{"compound": "gas-phase reaction ZrCl3(O2CH) → ZrCl3 + O2CH", "method": "CCSD(T)//PBE0-D3(BJ)", "remark": "not checked against measurements; a large T1 diagnostic; the program warned about an electronic state", "ΔH_diss(298 K) of the bond [kJ/mol]": 517.1}